Task: estimate the PBEsol+U result for cubic Ca₂TiMnO₆ (Fm3̄m) (constrained to the Sr₂TiMnO₆ lattice) (remark: doubtful).
Answer: electron band mass 0.42 m_0